DFT results

## amorphous mixed oxide of indium, gallium and zinc in the atomic proportions 4:2:3, O atom (bonded to 1 In and 2 Ga; 2.95 Å from the defect) at interstitial H (charge +1; as a hydroxyl; nearest metals Ga at 2.5 Å, In at 2.5 Å, In at 2.6 Å, Ga at 2.7 Å and In at 2.8 Å)
r2SCAN meta-GGA results
remark: not checked against measurements; a learned potential made the glass; without the cell's charged background, about 0.2 eV higher per unit of positive charge; with the core hole its sign may differ
initial-state contribution to the O 1s binding energy shift from the average over O atoms in the defect-free film: 0.09 eV
defect-induced initial-state shift in the O 1s binding energy of the same atom: 0.05 eV

## a-InGaO (In:Ga = 3:1), O atom (bonded to 2 In and 1 Ga; to 3 In and 1 Ga without the defect; 1.94 Å from the defect) at an O vacancy (charge +2; the missing O was bonded to 4 In; nearest metals In at 2.0 Å, In at 2.2 Å, In at 2.3 Å, In at 3.0 Å and Ga at 3.2 Å)
r2SCAN meta-GGA results
remark: not checked against measurements; a learned potential made the glass; without the cell's charged background, about 0.2 eV higher per unit of positive charge; with the core hole its sign may differ
initial-state contribution to the O 1s binding energy shift from the average over O atoms in the defect-free film: 0.42 eV
defect-induced initial-state shift in the O 1s binding energy of the same atom: 0.38 eV